Hg<sub>3</sub>S<sub>2</sub>Te [C2, monoclinic], P1 ordered phase, 13% dissimilar pairs by PBEsol0 (remark: doubtful: it includes the strain energy of another functional's geometry) -> ΔE relative to the C2 ordered structure (27% unlike pairs) -3.660 meV per atom